First-principles data

InGa2As3 in No. 4, Si-for-Ga substitution (site 1 of 2), 1-in-8 replacement by PET-OMat-S (machine-learned potential) → substitution energy 0.97 eV
Zr3CN2 in No. 139, Cl-for-N substitution, 1-in-10 replacement by DFT (PBE) (remark: doubtful: it includes the strain energy of another functional's geometry) → substitution energy 3.22 eV
Al2GaP3 in No. 156, Sn-for-Al substitution (site 2 of 2), 1-in-8 replacement by SevenNet-0 (machine-learned potential) → substitution energy 1.24 eV
Mg3Sc in Pm-3m, Pb substituting for Mg, 1 in 24 by PET-OMAD-S (machine-learned potential) → substitution energy -1.00 eV
RbZn4As3 in No. 123, Sr-for-Rb substitution, 1-in-4 replacement by PBEsol+D3 (remark: doubtful: it includes the strain energy of another functional's geometry) → substitution energy -0.44 eV
Sn3S2Se4 in No. 8, Sb-for-S substitution (site 1 of 2), 1-in-6 replacement by PET-MAD-S 1.6+D3(BJ) (machine-learned potential) → substitution energy 2.00 eV
rutile CoF2, Fe-for-Co substitution, doped at 1 in 8, biaxially strained by -1.6% in the (001) plane by DFT (r2SCAN) (remark: doubtful: it includes the strain energy of another functional's geometry) → substitution energy -0.25 eV
ordered PdSi0.5Ge0.5 in No. 26, C-for-Si substitution, 1-in-8 replacement by DFT (r2SCAN) (remark: doubtful: it includes the strain energy of another functional's geometry) → substitution energy 4.13 eV
W2MoS6 in P1, Nb substituting for Mo, 1 in 4 by PBE+D3(BJ) → substitution energy -0.64 eV
ordered YCI0.5Br0.5, Se-for-Br substitution in a sheet, 1-in-4 replacement by MACE-MPA-0 (machine-learned potential) → substitution energy 0.97 eV
Ge5SiN8 in R-3m, S substituting for N (next to 4 Ge), 1 in 16 by TPSS (remark: doubtful: it includes the strain energy of another functional's geometry) → substitution energy 3.32 eV
ThAl2 in No. 227, Ge-for-Al substitution, 1-in-16 replacement by PET-OMat-S (machine-learned potential) → substitution energy 0.04 eV
TiAl in P-3m1, V substituting for Ti, 1 in 18 by PET-OMat-S (machine-learned potential) → substitution energy 0.46 eV
half-Heusler MgCuSn, Al-for-Mg substitution, 1-in-8 replacement by MACE-MPA-0 (machine-learned potential) → substitution energy 0.39 eV
ZrCl3 in P63/mcm, S substituting for Cl, 1 in 18 by DFT (r2SCAN) (remark: doubtful: it includes the strain energy of another functional's geometry) → substitution energy 0.32 eV
In2GaAlSb4 in R3m, Zn substituting for Ga, 1 in 4 by PET-OMat-S (machine-learned potential) → substitution energy 0.21 eV